At the DFT-LDA level, Ba5As2 (P-1) shows a DOS near EF (about ±0.4 eV) of 0.899 states/eV per atom.
At the HSE06 hybrid DFT level, CaY2HfAs4 (P2/m) shows a DOS near EF (about ±0.4 eV) of 0.098 states/eV per atom.
According to r2SCAN meta-GGA, MgY4Ag5 (P4/mmm) has a DOS near EF (about ±0.4 eV) of 0.651 states/eV per atom.
At the rev-vdW-DF2 level, a Mo dopant on a Zr site in Mg3ZrCu4 (R-3m) (1 of 4 replaced) shows a DOS near EF (about ±0.4 eV) of 0.439 states/eV per atom.
At the r2SCAN meta-GGA level, a Ge dopant on an Al site in V6AlSn (Pm-3) (1 of 4 replaced) (remark: doubtful: the cells may be in different spin or electronic states, so their differences needn't come from the stated change) shows a DOS near EF (about ±0.4 eV) of 1.129 states/eV per atom.
According to N12, HfZr2Ti3N6 (P2/m) has a DOS near EF (about ±0.4 eV) of 0.455 states/eV per atom.
According to HSE06 hybrid DFT, a Sb dopant on an As site (site 2 of 2) in La8As5P (I-4) (with 20% antimony) has a DOS near EF (about ±0.4 eV) of 0.666 states/eV per atom.
At the r²SCAN+rVV10 level, an Ag dopant on a Cu site in CuMnBr6 (C2/m) (1 of 4 replaced) shows a DOS near EF (about ±0.4 eV) of 0.409 states/eV per atom, a spin polarisation near the Fermi level of 10.86 %, a net magnetic moment of the simulation cell (spin only) of 14.01 Bohr magnetons and a maximum atom-resolved spin moment of 3.215 Bohr magnetons.
According to r²SCAN+rVV10, a neutral vacancy on the Si sublattice (site 5 of 5) in Ge8Si5C3 (Cm) (calculated in a cell of 48 atoms) has a DOS near EF (about ±0.4 eV) of 0.192 states/eV per atom.
According to OFR2, Y3PdIn5 (P-62m) has a DOS near EF (about ±0.4 eV) of 0.326 states/eV per atom.
According to DFT (PBEsol), an Al dopant on a Ni site in rhombohedral nickel carbide (with 16.7% aluminum) has a DOS near EF (about ±0.4 eV) of 0.388 states/eV per atom.
According to r2SCAN meta-GGA, a neutral vacancy on the Al sublattice in Sr3Ga3Al2 (P21/m) (calculated in a cell of 32 atoms) has a DOS near EF (about ±0.4 eV) of 0.420 states/eV per atom.
At the r2SCAN meta-GGA level, Zr2Nb (P4/nmm) shows a DOS near EF (about ±0.4 eV) of 1.371 states/eV per atom.
At the r2SCAN meta-GGA level, Nb2Mn3Rh (P63/mmc) shows a DOS near EF (about ±0.4 eV) of 1.008 states/eV per atom.
At the HISS+SOC level, a Ga dopant on an Al site in TiAlN2 (I-42d) (1 of 8 replaced) (remark: doubtful: the cells may differ in a second way, such as a distortion that only some of them made, so their differences needn't come from the stated change) shows a DOS near EF (about ±0.4 eV) of 0.045 states/eV per atom.
At the r2SCAN meta-GGA level, neutral Ru on the Ge site in Zr4Ru7Ge6 (Im-3m) (calculated in a cell of 34 atoms) shows a DOS near EF (about ±0.4 eV) of 0.515 states/eV per atom.
At the OFR2 level, Ir3RhAl6 (P3m1) shows a DOS near EF (about ±0.4 eV) of 0.472 states/eV per atom.
At the r2SCAN meta-GGA level, neutral Sb on the Ge site in Zr5Ge2Sb (Fmmm) (calculated in a cell of 32 atoms) shows a DOS near EF (about ±0.4 eV) of 0.778 states/eV per atom.
At the DFT-LDA level, a Ni dopant on a Cu site in UCuAs2 (P4/nmm) (1 of 8 replaced) shows a DOS near EF (about ±0.4 eV) of 1.630 states/eV per atom, a spin polarisation near the Fermi level of 71.41 %, a net magnetic moment of the simulation cell (spin only) of 16.12 Bohr magnetons and a maximum atom-resolved spin moment of 1.786 Bohr magnetons.
At the DFT (PBEsol) level, a neutral vacancy on the C sublattice in ZrNbAlC (P-6m2) (calculated in a cell of 32 atoms) shows a DOS near EF (about ±0.4 eV) of 0.501 states/eV per atom.
At the rVV10 level, Ti2Ni (Fd-3m) shows a DOS near EF (about ±0.4 eV) of 1.478 states/eV per atom.
According to r2SCAN meta-GGA, a neutral Pd-on-Fe antisite in TiFePd4 (Cmmm) (36-atom cell) (remark: doubtful) has a DOS near EF (about ±0.4 eV) of 0.604 states/eV per atom, a spin polarisation near the Fermi level of -36.40 %, a net magnetic moment of the simulation cell (spin only) of 15.51 Bohr magnetons and a maximum atom-resolved spin moment of 3.189 Bohr magnetons.
According to r²SCAN+rVV10, a Zn dopant on an In site in U2Co2In (P4/mbm) (with 25% zinc) has a DOS near EF (about ±0.4 eV) of 1.642 states/eV per atom.
According to r2SCAN meta-GGA, La4IrRh3Au2 (Cm) has a DOS near EF (about ±0.4 eV) of 0.599 states/eV per atom, a Voigt–Reuss–Hill shear modulus of 19.05 GPa, a Hill-averaged Young's modulus of 52.85 GPa, a mixing energy relative to La2Rh2Au and La2Ir2Au in the Cmmm structure of 1.212 meV atom⁻¹, a Poisson's ratio (Voigt–Reuss–Hill average) of 0.387 and a longitudinal sound velocity vl (polycrystalline) of 3.158 km/s.
At the DFT (PBEsol) level, Ca6CuPtAu (P312) shows a DOS near EF (about ±0.4 eV) of 0.567 states/eV per atom.
At the r²SCAN+D3(BJ) level, a Sb dopant on a Se site (site 4 of 5) in HfPt3Se5Te3 (P3m1) (1 of 15 replaced) shows a DOS near EF (about ±0.4 eV) of 0.266 states/eV per atom.
At the HSE06 hybrid DFT level, a neutral Te-on-Sc antisite in ScTeS (Cmcm) (36-atom cell) shows a DOS near EF (about ±0.4 eV) of 0.143 states/eV per atom.
According to r²SCAN+rVV10, neutral Mo on the Cr site (14-fold site) in Ta3Mo2Cr3N4 (P4mm) (calculated in a cell of 48 atoms) has a DOS near EF (about ±0.4 eV) of 0.299 states/eV per atom, a spin polarisation near the Fermi level of 5.61 %, a net magnetic moment of the simulation cell (spin only) of 7.851 Bohr magnetons and a maximum atom-resolved spin moment of 2.303 Bohr magnetons.
At the r2SCAN meta-GGA level, Ni5Zn4In (P4/mmm) shows a DOS near EF (about ±0.4 eV) of 0.466 states/eV per atom.
According to HSE06 hybrid DFT, a Na dopant on a Ca site in CaLaN4 (C2) (1 of 4 replaced) has a DOS near EF (about ±0.4 eV) of 0.363 states/eV per atom.
At the HSEsol level, neutral Pd on the Cu site (next to 3 Cu and 9 Pd) in Pd7Cu4In (P-1) (calculated in a cell of 24 atoms) (remark: doubtful: the average over energy may be far from the value at the Fermi level itself, and can even change the other way) shows a DOS near EF (about ±0.4 eV) of 0.326 states/eV per atom.
According to DFT (PBEsol), Ti2MoCo9 (R3m) has a DOS near EF (about ±0.4 eV) of 1.263 states/eV per atom.